crystal  system  functional  remark  solute trapping energy at the most stable trap site relative to an interstitial site in bulk Ru, negative if trapped [eV]
H at the Σ13 (31-40)[0001] symmetric tilt grain boundary in hcp Ru  one solute atom per 0.83 nm²  GGA-PBEsol  the same calculation in r2SCAN missed its lab check  -0.21